Calculated properties

| Formula | Symmetry | Functional | Mean electron mass [electron masses] |
|---|---|---|---|
| COTe | R3m, no. 160 | rVV10 | 0.94 |